Li₂Sr₁₂Mn₄Ru₃O₂₇ [P3]
functional: r²SCAN+U
enthalpy of formation: -2.5 eV atom⁻¹

CsFeSiO₄ [F-43m]
functional: r²SCAN+U
magnetic moment per atom: 0.0 μ_B/atom